crystal	space group	system	method	electron affinity (EA) [eV]
delafossite CuYO2	R-3m	(11-20) surface, 5.3 Å film	GGA-PBE	1.91